First-principles data

At the RPBE level, the Σ3 (111)[11̄0] symmetric tilt CSL boundary in CsCl-type RuAl with Ru substituted by Ag (one solute atom per 0.62 nm²) (remark: not checked against measurements) shows a segregation energy from a substitutional site in bulk RuAl (negative if bound) (most stable site) of 0.24 eV.
According to GGA-PBEsol, W substituting for Al at the RuAl(110)/Ti-terminated TiN(111) coincidence interface (one solute atom per 1.64 nm², matched at 13:21 surface cells, rotated by 11.3°, TiN strained by 1.7% and -1.2%) (remark: not checked against measurements; an idealized interface, with no sites tried inside the TiN) has a segregation energy from a substitutional site in bulk RuAl (negative if bound) (most stable site) of 0.09 eV.
According to GGA-PBEsol, substitutional Mn on the Al site at the RuAl(110)/Ti(0001) coincidence interface (one solute atom per 1.26 nm², matched at 10:18 surface cells, rotated by 5.3°, Ti strained by -2.2% and -4.2%) (remark: not checked against measurements; an idealized interface, with no sites tried inside the Ti; a lower structure may exist; a lower, rearranged form isn't counted) has a segregation energy from a substitutional site in bulk RuAl (negative if bound) (most stable site) of 0.02 eV.